{"compound": "Nb4W3Mo4", "system": "(110) film, about 9 Å thick (on the ordered crystal's own axes), with Co for the outermost W", "method": "HSEsol", "magnetic moment per atom [μB/atom]": 0.1}
{"compound": "CrCs2Cu2Te4", "space_group": "No. 12", "method": "PBEsol", "magnetic moment per atom [μB/atom]": 0.3}
{"compound": "Fe2MnNi", "space_group": "No. 166", "method": "AM05", "remark": "doubtful", "magnetic moment per atom [μB/atom]": 0.6}
{"compound": "MoO6V2", "space_group": "No. 136", "system": "(001) surface, 12.3 Å film", "method": "HSE06", "magnetic moment per atom [μB/atom]": 0.4}
{"compound": "cattierite (CoS2)", "method": "SCAN", "magnetic moment per atom [μB/atom]": 0.3, "expt.": "saturation moment per atom 0.3 μB (pyrite)"}
{"compound": "Li2RuSnO6", "space_group": "Pnn2", "system": "(100) surface, 9.8 Å film", "method": "r2SCAN", "magnetic moment per atom [μB/atom]": 0.2}
{"compound": "CuNiO2", "space_group": "No. 12", "system": "(100) surface, 4.8 Å film", "method": "HSE06", "remark": "doubtful", "magnetic moment per atom [μB/atom]": 0.2}
{"compound": "Cs2I6Mn", "space_group": "No. 225", "method": "r2SCAN", "magnetic moment per atom [μB/atom]": 0.3}